Computed values

compound; system; method; remark; oxygen-17 quadrupolar coupling C_Q [MHz]
reduced-density amorphous InGaZnO4 (ρ = 5.53 g cm⁻³); "O atom (bonded to 1 In and 2 Ga; 3.27 Å from the defect) at interstitial H (charge -1; as a hydroxyl; nearest metals Zn at 2.3 Å, In at 2.5 Å, In at 2.6 Å, In at 3.0 Å and Ga at 3.5 Å)"; LAK on r²SCAN geometries; "such values missed their lab check; a learned potential made the glass; metals trap two of the electrons, and in HSE06 such forms are almost never as stable as charge +1; includes a lasting rearrangement of the glass"; 5.34